First-principles data

crystal; space group; method; calculated smallest valence-to-conduction band gap at the same k-point [eV]
AlNbO4; No. 60; r²SCAN+D3(BJ); 3.311